Calculated properties

Task: estimate the r2SCAN and r2SCAN+rVV10 result for niobium vanadium oxide (NbV3O10) (P-4m2).
Answer: ordinary refractive index 2.489 and n (E ∥ c) 1.858

Q: What does r2SCAN meta-GGA give for TiTa(PO4)3 (R3c)?
A: The ordinary refractive index is 1.839 and the n (E ∥ c) is 1.798.

Q: What does r2SCAN meta-GGA give for strontium nitrate (Fdd2)?
A: The refractive index for polarisation parallel to the a-axis is 1.616, the refractive index for polarisation parallel to the b-axis is 1.606 and the n (E ∥ c) is 1.479.
When Sr(NO3)2 (cubic, Pa-3) is measured, the refractive index is 1.567 (at 589 nm) and the refractive index is 1.5878 (at 589 nm).

Task: estimate the r2SCAN meta-GGA result for Ca2SiB2O7 (P-421m).
Answer: ordinary refractive index 1.731 and n (E ∥ c) 1.728

Task: estimate the r2SCAN meta-GGA result for calcium peroxide (Pna21).
Answer: refractive index for polarisation parallel to the a-axis 1.775, refractive index for polarisation parallel to the b-axis 1.762 and n (E ∥ c) 1.836
As measured, CaO2 (tetragonal, I4/mmm) has a refractive index of 1.895 (at 589 nm).

Q: What does r2SCAN and r2SCAN+rVV10 give for In2TeS2 (I41md)?
A: The ordinary refractive index is 2.372 and the n (E ∥ c) is 2.311.

Task: estimate the r2SCAN meta-GGA result for Zn3BeSe4 (I-42m).
Answer: ordinary refractive index 2.491 and n (E ∥ c) 2.478

Q: What does r2SCAN meta-GGA give for Ag2GeTeO6 (R3)?
A: The ordinary refractive index is 2.093 and the n (E ∥ c) is 2.088.

Task: estimate the r2SCAN meta-GGA result for boron trioxide-II.
Answer: refractive index for polarisation parallel to the a-axis 1.716, refractive index for polarisation parallel to the b-axis 1.686 and n (E ∥ c) 1.699
Experiment gives B2O3 (B2O3-I (trigonal), P3121) a refractive index of 1.632 (single crystal, at 589 nm, along c, immersion). Experiment gives B2O3 (phase not stated) a refractive index of 1.648 (at 589 nm, in the basal plane).

Task: estimate the r2SCAN meta-GGA result for lanthanum tungsten nitride (R3c).
Answer: ordinary refractive index 3.521 and n (E ∥ c) 3.108

Q: What does r2SCAN meta-GGA give for YBO2Te (Cmc21)?
A: The refractive index for polarisation parallel to the a-axis is 2.417, the refractive index for polarisation parallel to the b-axis is 1.884 and the n (E ∥ c) is 2.112.

Task: estimate the r2SCAN meta-GGA result for Sc3SbO7 (C2221).
Answer: refractive index for polarisation parallel to the a-axis 2.094, refractive index for polarisation parallel to the b-axis 2.105 and n (E ∥ c) 2.085